{"compound": "In2Ga2SSe3", "space_group": "P3m1", "system": "+1% biaxial strain in the (0001) plane", "method": "MACE-MPA-0+D3(BJ) (machine-learned potential)", "strain energy Es [meV/atom]": 1.687, "mean in-plane stress σ∥ (positive = tensile) [GPa]": 0.984}
{"compound": "Pb₃Hg₃STe₅", "space_group": "Pmmm", "system": "on the lattice of Pb3Sn3STe5", "method": "WC", "calculated bandgap [eV]": 0.0}
{"compound": "Ti2SnO6", "space_group": "C222", "method": "DFT (PBE)", "volume per atom [Å³ per atom]": 21}
{"compound": "NbZrCN", "space_group": "P4/mmm", "method": "DFT (PBEsol)", "lattice constant a [Å]": 3.168, "lattice constant c [Å]": 4.535, "density [g/cc]": 7.667, "mean NN distance [Å]": 2.240, "shortest Zr–X distance (X in the first shell) [Å]": 2.240, "longest center-to-vertex distance in the Zr coordination polyhedron [Å]": 2.267}
{"compound": "Li₃Ti₂Ir₃B", "space_group": "R3m", "method": "PET-OMat-S (machine-learned potential)", "incompressibility [GPa]": 141}
{"compound": "PtTa4C4Sn", "space_group": "P3m1", "method": "DFT (PBEsol)", "volume per atom [Å³ per atom]": 16}
{"compound": "Fe₂Co₅Ni", "space_group": "P4/mmm", "system": "+2% uniaxial strain along [001]", "method": "DFT (PBEsol)", "lattice constant a [Å]": 2.429, "lattice constant c [Å]": 14.42, "density [g/cc]": 9.078, "mean NN distance [Å]": 2.429, "shortest Ni–X distance (X in the first shell) [Å]": 2.429, "longest center-to-vertex distance in the Ni coordination polyhedron [Å]": 2.469}
{"compound": "W3MoS6Te2", "space_group": "Pm", "system": "+1.5% biaxial strain in the (001) plane", "method": "r2SCAN+D3(BJ)", "lattice constant a [Å]": 5.691, "b-axis lattice constant [Å]": 3.308, "lattice constant c [Å]": 13.06, "density [g/cc]": 7.403, "mean NN distance [Å]": 2.459, "shortest Mo–X distance (X in the first shell) [Å]": 2.417}